compound & case & theory & remark & result \\
\hline
Co(CO) adsorbed on Co/Si-terminated CoSi(100) precovered with 12.8 Si per nm² & 1.17 nm² cell & optB88-vdW//rev-vdW-DF2 & the same calculation in rev-vdW-DF2 missed its lab check on clean surfaces & formation energy taking Co(s), CH$_4$(g), H$_2$O(g) and H$_2$(g) as the reference states 0.74 eV; adsorption energy relative to that on the clean surface (positive = destabilized) -0.87 eV \\
interstitial H near the interface of amorphous Al2O3 on β-Ga2O3(-201) & 1.1 Å into the amorphous Al2O3 from interface 2, bonded to 1 O at charge +1, bonded to 1 Ga at charge -1, Fermi level at the VBM of β-Ga2O3, against H2 molecules & HISS & one site in one model; not checked against measurements & defect formation energy in charge state +1 -4.07 eV; defect formation energy in charge state -1 5.22 eV \\
COH adsorbed on Pt(111) & - & RPBE//rev-vdW-DF2 & the same calculation in rev-vdW-DF2 missed its lab check & E$_f$ [CH$_4$(g)/H$_2$O(g)/H$_2$(g) reference] 1.48 eV \\
CH$_2$C(ads) on HfN(100) with Hf/N termination & - & r2SCAN+rVV10//rev-vdW-DF2 & the same calculation in rev-vdW-DF2 missed its lab check; the program warned about an electronic state & reaction energy of formation from gaseous CH$_4$ and gaseous H$_2$ 3.01 eV \\
F occupying the oxygen site in amorphous 1:1:2 In-Ga-Zn oxide & mean over sites, Fermi level at the conduction band minimum, against ½F2 and ½O2 & r²SCAN & a learned potential made the glass; not checked against measurements; some of its traps are shallow in r2SCAN, and may ionise in a larger cell & formation energy in charge state -1 0.59 eV \\
CCHCHCCHC on O-precovered Rh(111) (6.0 O/nm²) & 1.01 nm² cell & RPBE//rev-vdW-DF2 & the same calculation in rev-vdW-DF2 missed its lab check on clean surfaces & reaction energy of formation from gaseous CH$_4$ and gaseous H$_2$ 9.37 eV; adsorption energy relative to that on the clean surface (positive = destabilized) 1.04 eV \\
O_i in a-In-Ga-Zn-O (In:Ga:Zn = 4:1:1) & at a site where it rests at charge 0 as a peroxide ion, with O bonded to Ga at 1.89 Å, In at 2.26 Å, and O bonded to Zn at 1.98 Å, In at 2.21 Å, Ga at 2.21 Å, Fermi level at the conduction band minimum, against ½O2 & HSE06 (relaxed in HSE06) & a learned potential made the glass; not checked against measurements, and a related check on crystals missed; one site in one model; includes a lasting rearrangement of the glass & formation energy in charge state -1 0.04 eV; formation energy in charge state -2 -0.95 eV \\
a-HfO$_2$/a-In$_2$O$_3$ interface with a nearby oxygen vacancy & 4.2 Å into the amorphous In2O3 from interface 2, at a site bonded to 4 In, Fermi level at the VBM of amorphous In2O3, against O2 molecules & HISS & one site in one model; not converged with the cell's size; not checked against measurements & defect formation energy in charge state 0 3.54 eV \\
an O vacancy near the interface of amorphous HfO2 on amorphous InGaZn4O7 & 4.0 Å into the amorphous InGaZn4O7 from interface 1, at a site bonded to 1 In + 3 Zn, Fermi level at the VBM of amorphous InGaZn4O7, against O2 molecules & HSE & one site in one model; not checked against measurements & defect formation energy in charge state +1 1.33 eV \\
single Cl-for-O substitution in amorphous-phase InGaZnO$_4$ & at an O site originally bonded to Ga at 1.82 Å, In at 2.10 Å, In at 2.11 Å, Fermi level at the conduction band minimum, against ½Cl2 and ½O2 & HISS & a learned potential made the glass; not checked against measurements; one site in one model & formation energy in charge state +1 1.54 eV; formation energy in charge state -1 2.64 eV \\
Al(CH3CH(CH2)CH3)Cp adsorbed on Al-terminated RuAl(100) & - & r2SCAN+rVV10//rev-vdW-DF2 & the same calculation in rev-vdW-DF2 missed its lab check & formation energy relative to Al(s), CH$_4$(g) and H$_2$(g) 8.29 eV \\
interstitial Cl in amorphous In-Zn oxide (In:Zn = 1:5) & mean over sites, Fermi level at the conduction band minimum, against ½Cl2 & HSE & a learned potential made the glass; not checked against measurements & formation energy in charge state -1 -0.74 eV \\